(10-10) trigonal yttrium scandium nitride YSc2N3 surface in P-3m1, #164, 5.6 Å film
functional: AM05
E_vac − E_F: 3.13 eV

(11-20) rhombohedral gold gallium telluride AuGaTe2 surface in R3m, #160, 6.7 Å film
functional: DFT (PBEsol)
E_surf: 0.23 J m-2

(110) B2 AgLi surface, 8.8 Å film
functional: DFT (PBEsol)
nearest-neighbor distance averaged over all atoms: 2.678 Å
film thickness measured between the outermost atomic centers: 7.155 Å
shortest interatomic distance: 2.633 Å

RuIr2NiAl4 in R-3m, Fe substituting for Al (next to 4 Ir, 1 Ni and 3 Ru), 25% Fe
functional: DFT-LDA
D(E) averaged from about 0.4 eV below to about 0.4 eV above E_F: 0.592 states/eV per atom
spin polarisation near the Fermi level: -26.56 %
cell spin magnetic moment: 3.769 Bohr magnetons
maximum spin magnetic moment on a single atom: 2.775 Bohr magnetons

monoclinic tungsten molybdenum silicide W3MoSi8 in P2/m, #10, neutral W antisite on the Si site (site 3 of 4), 24-atom cell
functional: SCAN
D(E) averaged from about 0.4 eV below to about 0.4 eV above E_F: 0.317 states/eV per atom

(010) orthorhombic strontium phosphide Sr3P4 surface in Fdd2, #43, 4.3 Å film
functional: PET-MAD-S 1.6+D3(BJ) (machine-learned potential)
E_surf: 0.73 J m-2

monoclinic Ge2SSe in P21/m, #11
functional: DFT (PBE)
remark: doubtful: it includes the strain energy of another functional's geometry
formation energy per atom: -0.24 eV atom⁻¹

(0001) corundum-type In2O3 surface, 7.2 Å film
functional: hybrid DFT (HSE06)
ionisation energy: 7.80 eV
expt.: In2O3 (Ia-3): ionisation energy = 8.15 eV